According to GGA-PBEsol, CaScSb (space group I4/mmm) has a density of states within about 0.2 eV of the Fermi level of 1.193 states/eV per atom, a shear modulus (Hill average) of 30.23 GPa, a Young's modulus (Hill average) of 76.09 GPa, an elastic constant C11 of 87.24 GPa, an elastic constant C12 of 31.47 GPa and an elastic constant C13 of 33.39 GPa. At the GGA-PBEsol level, the (11-20) surface of Sc$_{3}$S$_{2}$ (space group R-3m) (5.3 Å film) shows a density of states within about 0.2 eV of the Fermi level of 1.046 states/eV per atom.